{"formula": "polar o-phase (Pca21) Hf0.5Zr0.5O2 (111) layer between two grounded N-terminated VN (111) contacts", "case": "6 cation planes thick, ordered alloy, rock-salt VN strained to fit the film, abrupt single-domain model, polarization counted from cubic fluorite, at the interface that the polarization points away from", "xc": "r2SCAN+rVV10", "remark": "not checked against measurements; the electrode is strained by up to 6.9%; an electrode reconstructed", "O(film)–V(electrode) contacts per unit interface area [per nm²]": 4.4, "length of the shortest contact between oxygen in the film and vanadium in the electrode [Å]": 1.93, "⟨d⟩ of O(film)–V(electrode) contacts [Å]": 1.96, "Hf(film)–V(electrode) contacts per unit interface area [per nm²]": 4.4, "length of the shortest contact between hafnium in the film and vanadium in the electrode [Å]": 2.98, "⟨d⟩ of Hf(film)–V(electrode) contacts [Å]": 3.34}
{"formula": "unfunctionalized GaN(10-10)", "case": "ordered monolayer of the thiol C18H38S (R-SH → RS* + H*, R = octadecyl, H* on a surface anion), surface density 3.04 molecules per nm², 1 in each cell", "xc": "r2SCAN+rVV10 on rev-vdW-DF2 geometries", "remark": "not checked against measurements", "energy of reaction per attached molecule starting from the unfunctionalised substrate and the gas (negative if downhill) [eV]": -4.41}
{"formula": "reaction RuBr(CO)3⁺(g) → Ru(CO)3⁺(g) + Br(g)", "xc": "ωB97M-V//ωB97X-D3(BJ)", "remark": "not checked against measurements", "D(0 K) [eV]": 2.24}
{"formula": "two-atom system of uncharged Be and Lu in free space", "case": "best candidate found for the electronic ground state", "xc": "scalar-relativistic r2SCAN", "energy spacing of the two most stable electronic configurations identified at an interatomic distance of 1.3 Å [eV]": 0.86, "energy spacing of the two most stable electronic configurations identified at an interatomic distance of 1.4 Å [eV]": 0.61, "energy spacing of the two most stable electronic configurations identified at an interatomic distance of 1.5 Å [eV]": 0.35, "energy spacing of the two most stable electronic configurations identified at an interatomic distance of 1.6 Å [eV]": 0.11, "energy spacing of the two most stable electronic configurations identified at an interatomic distance of 1.8 Å [eV]": 0.41, "energy spacing of the two most stable electronic configurations identified at an interatomic distance of 2 Å [eV]": 0.70}
{"formula": "Y,Sc-codoped polar orthorhombic (Pca2_1) Hf0.5Zr0.5O2 with Y on 6.25% and Sc on 6.25% of the cation sites and compensating vacancies on 3.12% of the O sites", "case": "fully relaxed Hf14Zr14Y2Sc2O62 supercell, one special quasi-random structure", "xc": "r2SCAN+rVV10", "remark": "not checked against measurements; the polar phase is strongly distorted", "a-axis lattice parameter [Å]": 5.204, "lattice constant b [Å]": 5.078, "c-axis lattice constant [Å]": 5.099}
{"formula": "SiBr2Cl2_ads → SiBrCl2_ads + Br_ads on silicon-terminated tetragonal WSi2(112)", "xc": "harmonic transition-state theory on RPBE//rev-vdW-DF2", "remark": "the reactant is unbound in this method, so this means little", "log10 k_fwd (s⁻¹) at 200 °C": 6.3, "log10 k_fwd (s⁻¹) at 300 °C": 7.4, "log10 k_fwd (s⁻¹) at 400 °C": 8.2}
{"formula": "Al2Ti", "sg": "No. 65", "case": "V_Al, a < b setting", "xc": "r2SCAN", "remark": "not checked against measurements", "ΔV_m along a [Å³]": 2.2, "effective attempt frequency ν* from the Vineyard formula, a direction [THz]": 6.9, "imaginary mode frequency at the transition state (absolute value), hop along a [THz]": 4.7}
{"formula": "gas-phase reaction Al(CH2CHCH2)I2 → Al(CH2CHCH)I + HI", "xc": "PBE0-D3(BJ)", "remark": "not checked against measurements", "reaction enthalpy at 298 K [kJ mol⁻¹]": 237.4, "reaction entropy at 298 K and 1 bar [J/(mol K)]": 133}
{"formula": "layered hexagonal ZnO with buckling suppressed by constraint", "case": "epitaxial constraint: wurtzite-phase (0001), biaxial strain -1%", "xc": "PBEsol", "remark": "the same calculation in HSE06 missed its lab check", "calculated energy band gap [eV]": 0.9}
{"formula": "gaseous SeHF", "case": "name: fluorohydridoselenium", "xc": "B2GP-PLYP-D3(BJ)//ωB97X-D3(BJ)", "adiabatic electron affinity EA_ad [eV]": 1.13}
{"formula": "amorphous InGaZnO4 of low density (5.53 g/cm³)", "case": "Zn atom (bonded to 4 O; 2.38 Å from the defect) at an O vacancy holding two H (charge +2; as one H on metal and a hydroxyl; the missing O was bonded to 1 In and 2 Ga; nearest metals Ga at 1.7 Å, In at 2.2 Å, Ga at 2.5 Å, Zn at 3.0 Å and Ga at 3.5 Å)", "xc": "r2SCAN", "remark": "such values missed their lab check; a learned potential made the glass", "⁶⁷Zn C_Q [MHz]": 29.3, "asymmetry η_Q of the quadrupole coupling tensor": 0.58}
{"formula": "gaseous RuI2", "xc": "ωB97M(2)//PBE0-D3(BJ)", "remark": "spin-orbit coupling is treated only roughly", "energy of the broken-symmetry triplet relative to the quintet [kJ/mol]": 84.1}
{"formula": "tetragonal MgF2", "case": "Hf_Mg", "xc": "r2SCAN with HSE06 band edges", "remark": "spin-orbit coupling matters here, and is left out; less sure for a partly filled d or f shell; an unsure finite-size correction; the host's gap may be too narrow", "(+1/+2) charge transition level above the VBM [eV]": 6.06, "(+1/+2) charge transition level below the CBM [eV]": 3.40}
{"formula": "otherwise hydrogen-terminated Si(110) surface", "case": "reaction SiH2CH3* + H* → SiH2* + CH4(g) (elimination from an adsorbed fragment; the group's CH3 leaves with the other site's H) at two bonded surface atoms (Si-SiH2CH3 and Si-H), slab area 1.25 nm² per cell", "xc": "RPBE//r2SCAN+rVV10", "remark": "not checked against measurements; the path's product lies well above the lowest", "reverse barrier from the adsorbed products [eV]": 0.84}
{"formula": "clean TiN (100) facet", "case": "reaction Ru(EtCp)2 → C14H17Ru* + H* (by C-H scission, on the surface's metal atoms; Ru(EtCp)2 = bis(ethylcyclopentadienyl)ruthenium) at a full inhibitor layer of butanethiol (bound by BuSH → C4H9S* + ½ H2; 5.6 per nm²), less one molecule per cell,, 1.78 nm² slab cell, gas phase at 10 Pa", "xc": "transition-state theory on r2SCAN+rVV10", "remark": "not checked against measurements; from a constrained structure, not a true saddle; the inhibitors move aside, over an unknown barrier; the reference layer relaxed to a lower form; with estimated vibrations", "Arrhenius activation energy of the surface reaction starting from the adsorbed state at 250 °C [eV]": 2.74, "log10(ν / s⁻¹) of the reaction out of the adsorbed state at 250 °C": 13.5, "log10 of the first-order rate constant for reaction of the adsorbed species, in s⁻¹, at 250 °C": -12.9, "decadic logarithm of the reaction probability per incident molecule at 250 °C": -26.2}
{"formula": "tetragonal (P42/nmc) Hf0.5Zr0.5O2:Ba with Ba at a cation-site fraction of 6.25% and compensating V_O at an O-site fraction of 3.12%", "case": "epitaxially strained to the (111) plane of the polar phase at -2% biaxial strain, in its own lowest-energy orientation, single Hf15Zr15Ba2O62 SQS", "xc": "r2SCAN", "remark": "the same calculation in r2SCAN+rVV10 missed its lab check; the tetragonal cell is distorted, and is tetragonal only on average", "mean strain-clamped static permittivity, electronic plus ionic": 26.1, "static ε^S_33 in the film frame, fourfold axis at ~55° to the film normal": 26.4, "smallest principal component of the clamped static dielectric tensor": 24.4, "middle eigenvalue of the static dielectric tensor at fixed strain": 26.5, "greatest principal value of the static relative permittivity tensor at zero strain change": 27.5}